Relaxed structures from a DFT study of cyclo[C(CH3)(NCH3)N(CH3)SiH] adsorbed on Ni(111)

They can include metastable forms and reference structures, such as a clean host or a free molecule. Learned potentials proposed many of the starting structures, and made any amorphous part.

A slab (C4H10N2Ni64Si, net moment 38 μB), relaxed in rev-vdW-DF2 with the first 32 atoms held:
81
Lattice="9.8909 0 0 -4.9455 8.5658 0 0 0 25" pbc="T T F"
Ni 0 0 6
Ni 2.473 0 6
Ni 4.946 0 6
Ni 7.418 0 6
Ni -1.236 2.141 6
Ni 1.236 2.141 6
Ni 3.709 2.141 6
Ni 6.182 2.141 6
Ni -2.473 4.283 6
Ni 0 4.283 6
Ni 2.473 4.283 6
Ni 4.946 4.283 6
Ni -3.709 6.424 6
Ni -1.236 6.424 6
Ni 1.236 6.424 6
Ni 3.709 6.424 6
Ni 0 1.428 8.019
Ni 2.473 1.428 8.019
Ni 4.946 1.428 8.019
Ni 7.418 1.428 8.019
Ni -1.236 3.569 8.019
Ni 1.236 3.569 8.019
Ni 3.709 3.569 8.019
Ni 6.182 3.569 8.019
Ni -2.473 5.71 8.019
Ni 0 5.71 8.019
Ni 2.473 5.71 8.019
Ni 4.946 5.71 8.019
Ni -3.709 7.852 8.019
Ni -1.236 7.852 8.019
Ni 1.236 7.852 8.019
Ni 3.709 7.852 8.019
Ni 1.245 0.726 10.027
Ni 3.727 0.707 10.037
Ni 8.65 0.704 10.022
Ni 0.009 2.839 9.997
Ni 2.479 2.854 10.044
Ni 4.953 2.853 10.027
Ni 7.429 2.856 10.03
Ni -1.238 5.029 10.03
Ni 1.249 4.99 10.045
Ni 3.716 4.991 10.028
Ni 6.189 5 10.025
Ni -2.449 7.135 10.045
Ni 2.467 7.116 10.047
Ni 4.956 7.14 10.025
Ni 6.169 0.695 10.054
Ni 0.017 7.125 10.057
Ni -0.102 4.211 11.945
Ni 0.014 0.004 12.023
Ni 2.436 0.034 11.99
Ni 3.751 2.118 12.018
Ni 6.199 2.132 12.023
Ni 8.643 2.112 12.023
Ni 5.009 4.278 12.035
Ni 7.408 4.29 12.023
Ni -3.687 6.427 12.024
Ni 3.772 6.435 12.017
Ni 2.508 8.561 12.007
Ni 1.222 2.156 12.079
Ni 2.618 4.245 12.102
Ni -0.013 8.562 12.14
Ni -1.193 6.437 12.182
Ni 1.309 6.407 12.183
Si 1.116 4.562 13.636
H 2.843 4.17 13.654
N -0.416 7.453 13.674
C 0.85 6.875 14.113
H 6.871 0.213 14.2
H -2.253 8.271 14.343
C -1.345 7.807 14.764
C 1.805 7.853 14.789
N 0.721 5.64 14.903
H 2.795 7.394 14.926
H -1.643 6.903 15.322
H -0.874 8.531 15.453
H 1.423 8.153 15.784
C 0.854 5.576 16.349
H 0.648 4.544 16.667
H 1.865 5.848 16.702
H 0.125 6.234 16.846

A slab (C4H10N2Ni64Si, net moment 38 μB), relaxed in rev-vdW-DF2 with the first 32 atoms held:
81
Lattice="9.8909 0 0 -4.9455 8.5658 0 0 0 25" pbc="T T F"
Ni 0 0 6
Ni 2.473 0 6
Ni 4.946 0 6
Ni 7.418 0 6
Ni -1.236 2.141 6
Ni 1.236 2.141 6
Ni 3.709 2.141 6
Ni 6.182 2.141 6
Ni -2.473 4.283 6
Ni 0 4.283 6
Ni 2.473 4.283 6
Ni 4.946 4.283 6
Ni -3.709 6.424 6
Ni -1.236 6.424 6
Ni 1.236 6.424 6
Ni 3.709 6.424 6
Ni 0 1.428 8.019
Ni 2.473 1.428 8.019
Ni 4.946 1.428 8.019
Ni 7.418 1.428 8.019
Ni -1.236 3.569 8.019
Ni 1.236 3.569 8.019
Ni 3.709 3.569 8.019
Ni 6.182 3.569 8.019
Ni -2.473 5.71 8.019
Ni 0 5.71 8.019
Ni 2.473 5.71 8.019
Ni 4.946 5.71 8.019
Ni -3.709 7.852 8.019
Ni -1.236 7.852 8.019
Ni 1.236 7.852 8.019
Ni 3.709 7.852 8.019
Ni 1.249 0.707 10.045
Ni 3.716 0.708 10.029
Ni 6.189 0.717 10.025
Ni 8.653 0.746 10.031
Ni 2.468 2.833 10.047
Ni 4.956 2.857 10.024
Ni 7.442 2.851 10.045
Ni -1.218 4.99 10.037
Ni 3.705 4.987 10.022
Ni 6.191 5.008 10.027
Ni -2.466 7.137 10.044
Ni 0.008 7.136 10.027
Ni 2.484 7.139 10.03
Ni 4.955 7.122 9.998
Ni 0.017 2.843 10.057
Ni 1.224 4.978 10.054
Ni 4.844 8.494 11.947
Ni 7.409 0.007 12.024
Ni 6.204 2.144 12.024
Ni 3.772 2.152 12.017
Ni 2.508 4.279 12.007
Ni 4.959 4.287 12.022
Ni 7.382 4.317 11.989
Ni -1.194 6.401 12.018
Ni 1.254 6.416 12.022
Ni 3.698 6.395 12.023
Ni 0.064 8.561 12.035
Ni -0.013 4.28 12.139
Ni 6.168 6.438 12.075
Ni -2.328 8.528 12.103
Ni 1.309 2.127 12.182
Ni -1.193 2.155 12.183
Si 1.115 0.291 13.636
N -0.417 3.175 13.674
H -2.111 8.447 13.659
C 0.85 2.599 14.113
H 1.925 4.504 14.196
H -2.253 3.993 14.345
C -1.344 3.532 14.765
C 1.805 3.579 14.788
N 0.723 1.365 14.907
H 2.795 3.121 14.925
H 8.251 2.629 15.326
H -0.872 4.257 15.451
H 1.423 3.881 15.782
C 0.862 1.302 16.351
H 0.655 0.27 16.672
H 1.874 1.572 16.7
H 0.136 1.962 16.851

A slab (C4H10N2Ni64Si, net moment 38.4 μB), relaxed in rev-vdW-DF2 with the first 32 atoms held:
81
Lattice="9.8909 0 0 -4.9455 8.5658 0 0 0 25" pbc="T T F"
Ni 0 0 6
Ni 2.473 0 6
Ni 4.946 0 6
Ni 7.418 0 6
Ni -1.236 2.141 6
Ni 1.236 2.141 6
Ni 3.709 2.141 6
Ni 6.182 2.141 6
Ni -2.473 4.283 6
Ni 0 4.283 6
Ni 2.473 4.283 6
Ni 4.946 4.283 6
Ni -3.709 6.424 6
Ni -1.236 6.424 6
Ni 1.236 6.424 6
Ni 3.709 6.424 6
Ni 0 1.428 8.019
Ni 2.473 1.428 8.019
Ni 4.946 1.428 8.019
Ni 7.418 1.428 8.019
Ni -1.236 3.569 8.019
Ni 1.236 3.569 8.019
Ni 3.709 3.569 8.019
Ni 6.182 3.569 8.019
Ni -2.473 5.71 8.019
Ni 0 5.71 8.019
Ni 2.473 5.71 8.019
Ni 4.946 5.71 8.019
Ni -3.709 7.852 8.019
Ni -1.236 7.852 8.019
Ni 1.236 7.852 8.019
Ni 3.709 7.852 8.019
Ni 1.25 0.718 10.039
Ni 3.739 0.711 10.049
Ni 6.189 0.723 10.018
Ni 8.671 0.744 10.012
Ni 2.46 2.852 10.029
Ni 4.939 2.864 10.023
Ni 1.231 4.984 10.037
Ni 6.19 4.997 10.03
Ni -2.453 7.145 10.017
Ni 2.475 7.092 9.97
Ni 4.94 7.149 10.017
Ni 0.02 7.151 10.043
Ni -0.038 2.843 10.092
Ni 7.405 2.855 10.077
Ni -1.24 4.994 10.054
Ni 3.734 4.973 10.064
Ni 2.573 8.462 11.875
Ni 0.025 0.024 12.027
Ni 2.506 0.02 12.038
Ni 3.643 2.148 12.011
Ni 0.006 4.29 12.045
Ni 2.482 4.28 12.037
Ni 1.265 6.404 12.043
Ni 3.737 6.401 12.015
Ni -3.693 6.515 11.975
Ni -1.194 6.47 12.023
Ni 1.204 2.148 12.052
Ni 6.032 2.141 12.081
Ni -2.427 4.382 12.093
Ni 8.543 2.117 12.248
Ni 5.005 4.324 12.153
Ni 0.058 8.559 12.175
N 6.335 4.215 13.627
Si 6.695 0.323 13.762
C 6.143 2.84 13.938
N 7.36 2.014 14.101
H -3.475 6.208 14.307
C 6.21 5.205 14.714
H 4.155 3.125 14.755
C 5.076 2.574 14.997
H 4.805 1.51 15.051
H -1.232 3.347 15.124
H 1.744 8.222 15.116
H -0.804 1.623 15.238
C 8.248 2.333 15.24
H 5.2 5.213 15.154
H 6.95 4.997 15.507
H 5.423 2.891 15.997
H 7.708 2.254 16.201
